According to r2SCAN meta-GGA, Ag$_{6}$PtPd$_{2}$ (space group C2/m) has a DOS at the Fermi level of 0.25 per eV per atom.
According to r2SCAN meta-GGA, CuIr$_{3}$Y$_{2}$Si$_{4}$ (space group P$\bar{4}$m2) has a DOS at the Fermi level of 0.44 per eV per atom.
At the r2SCAN meta-GGA level, Ga$_{3}$Ru$_{3}$Sc$_{2}$ (space group Pmmm) shows a DOS at the Fermi level of 0.47 per eV per atom.
At the r2SCAN meta-GGA level, Ag$_{4}$Ca$_{3}$Ba$_{2}$ (space group P2$_{1}$/c) shows a DOS at the Fermi level of 0.57 per eV per atom.